Simulation summary

DFT-HSE06 run on two H on one O site, (2H)_O, in amorphous InGaZnO4 with a low density of 5.53 g/cm³, mean across sites (remark: a learned potential made the glass; not checked against measurements; the RPA puts such levels lower in energy) finished: transition level ε(0/2+) measured down from the CBM = -0.32 eV, trap depth below E_C of the (+2/0) level, after any downhill migration hop in each charge state = -0.31 eV